rVV10 run on 1T-vanadium(IV) selenide (space group No. 164), biaxial ε∥ = -0.8%, (0001) plane finished: total magnetic moment per atom = 0.2 μB/atom